Calculations on Ga6MoO12 in No. 148 with r2SCAN meta-GGA yield a net magnetization of 0.0 μB per atom.
Calculations on Sc3Se2S2 in C2/m with r²SCAN, from the Fermi surface yield a directionally averaged Drude plasma energy of 3.10 eV.
With r2SCAN meta-GGA, we obtain for Ta2NbC3 in No. 71 a logarithmic moment ω_log of the Eliashberg spectral function at the r2SCAN level of 21.7 meV, a r2SCAN London penetration depth λ_L in the clean limit of 36 nm, a clean-limit coherence length (r2SCAN) of 57 nm, a relative spread of the superconducting gap Δ_k across the Fermi surface in r2SCAN of 32 % and a r2SCAN-calculated λ × mean-squared phonon energy of 1171 meV².
With r2SCAN meta-GGA, we obtain for the (130) surface of Mg2GeO4 in Cmc21 an ionization potential of 5.9 eV.